Computed values

* tetragonal HgI in I4/mmm, tetragonal: r²SCAN+D3(BJ) mean electron effective mass 0.21 electron masses
* CsTl2TaSe4 in I-42m: optB88-vdW (remark: doubtful) mean electron effective mass 1.21 electron masses